[DFT-r2SCAN] BeWB in I4_1md, #109: density ρ = 12.20 g/cm³, energy above the convex hull of competing phases = 89 meV per atom, cohesive energy = 6.24 eV atom⁻¹, Fermi-level density of states = 0.31 per eV per atom
[DFT-r2SCAN] Zn4IrC3 in P-1, #2: density ρ = 7.90 g/cm³, energy above the convex hull of competing phases = 96 meV per atom, cohesive energy = 4.54 eV atom⁻¹, Fermi-level density of states = 0.19 per eV per atom
[DFT-r2SCAN] MoZr2GaN5 in I-4m2, #119: density ρ = 6.26 g/cm³, energy above the convex hull of competing phases = 256 meV per atom, cohesive energy = 5.84 eV atom⁻¹, Fermi-level density of states = 0.22 per eV per atom
[DFT-r2SCAN] GaPd4Sc2Ge in P4/mmm, #123: density ρ = 8.57 g/cm³, energy above the convex hull of competing phases = 60 meV per atom, cohesive energy = 4.73 eV atom⁻¹, Fermi-level density of states = 0.45 per eV per atom
[DFT-r2SCAN] magnesium metagermanate (MgGeO3) in C2/m, #12: density ρ = 4.62 g/cm³, energy above the convex hull of competing phases = 108 meV per atom, cohesive energy = 5.07 eV atom⁻¹; vs expt.: MgGeO3 (ilmenite, R-3): density 4.97 g/cm³
[DFT-r2SCAN] gallium(III) nitride (GaN) in P4_2/mnm, #136: density ρ = 5.84 g/cm³, cohesive energy = 4.41 eV atom⁻¹; vs expt.: GaN (hexagonal, P63mc): density 6.1 g/cm³ (293 K); GaN (wurtzite, P63mc): cohesive energy 4.48 eV per atom
[DFT-r2SCAN] AlSc4LiS8 in F-43m, #216: density ρ = 2.69 g/cm³, energy above the convex hull of competing phases = 22 meV per atom, cohesive energy = 5.17 eV atom⁻¹
[r2SCAN+rVV10] NiAu4S3 in Pm: density ρ = 10.84 g/cm³, energy above the convex hull of competing phases = 66 meV per atom, cohesive energy = 3.80 eV atom⁻¹, Fermi-level density of states = 0.25 per eV per atom
[DFT-r2SCAN] ZrMnNi2Ga2 in P-3m1: density ρ = 7.52 g/cm³, energy above the convex hull of competing phases = 79 meV per atom, cohesive energy = 4.43 eV atom⁻¹, Fermi-level density of states = 0.43 per eV per atom
[r2SCAN+rVV10] rhodium diarsenide (RhAs2) in Pa-3, #205, spin-paired calculation: density ρ = 8.03 g/cm³, cohesive energy = 4.40 eV atom⁻¹, Fermi-level density of states = 0.815 per eV per atom; vs expt.: RhAs2 (CoSb2 type, P21/c): density 8.09 g/cm³ (pycnometry)
[DFT-r2SCAN] Co2LaC2 in P4/mbm, #127: density ρ = 6.24 g/cm³, cohesive energy = 5.77 eV atom⁻¹, Fermi-level density of states = 0.383 per eV per atom
[r2SCAN+U] NbVSiO5 in C2/c: density ρ = 4.28 g/cm³, energy above the convex hull of competing phases = 56 meV per atom
[r2SCAN+rVV10] BiZn2Au in Cm, #8, spin-paired calculation: density ρ = 11.08 g/cm³, cohesive energy = 2.55 eV atom⁻¹, Fermi-level density of states = 0.236 per eV per atom
[r2SCAN+U] VCrAgO4 in P-1, #2: density ρ = 5.79 g/cm³, energy above the convex hull of competing phases = 45 meV per atom
[DFT-r2SCAN] IrBaTe3 in C2/c, #15: density ρ = 7.19 g/cm³, energy above the convex hull of competing phases = 73 meV per atom, cohesive energy = 4.18 eV atom⁻¹, Fermi-level density of states = 0.31 per eV per atom
[DFT-r2SCAN] ZrIn2BaSe6 in Pnma, #62: density ρ = 5.59 g/cm³, energy above the convex hull of competing phases = 83 meV per atom, cohesive energy = 4.05 eV atom⁻¹
[r2SCAN+rVV10] Sn3TiO5 in C2/m, #12: density ρ = 5.45 g/cm³, energy above the convex hull of competing phases = 121 meV per atom, cohesive energy = 5.27 eV atom⁻¹
[r2SCAN+rVV10] MnCr2 in P-3m1, #164: density ρ = 6.48 g/cm³, energy above the convex hull of competing phases = 64 meV per atom, cohesive energy = 3.59 eV atom⁻¹, Fermi-level density of states = 0.83 per eV per atom
[DFT-r2SCAN] Sc2Cd2O5 in Pbam, #55: density ρ = 5.95 g/cm³, energy above the convex hull of competing phases = 56 meV per atom, cohesive energy = 5.36 eV atom⁻¹
[DFT-r2SCAN] MnTa7C8 in Fm-3m, #225: density ρ = 13.35 g/cm³, energy above the convex hull of competing phases = 62 meV per atom, cohesive energy = 8.04 eV atom⁻¹, Fermi-level density of states = 0.35 per eV per atom
[r2SCAN+U] OsCu2SbO6 in R-3, #148: density ρ = 8.28 g/cm³, energy above the convex hull of competing phases = 114 meV per atom
[r2SCAN+U] iron(II) molybdate (FeMoO4) in P-42_1m, #113: density ρ = 5.49 g/cm³, energy above the convex hull of competing phases = 12 meV per atom; vs expt.: FeMoO4 (β (MnMoO4 type, monoclinic), C2/m): density 4.368 g/cm³ (X-ray density)
[DFT-r2SCAN] Ir3Ca in Cmcm, #63: density ρ = 14.49 g/cm³, energy above the convex hull of competing phases = 333 meV per atom, cohesive energy = 5.94 eV atom⁻¹, Fermi-level density of states = 0.89 per eV per atom
[DFT-r2SCAN] Sn2ZnAu2Cu2Ni2Ba in Immm, #71: density ρ = 9.42 g/cm³, energy above the convex hull of competing phases = 52 meV per atom, cohesive energy = 3.73 eV atom⁻¹, Fermi-level density of states = 0.46 per eV per atom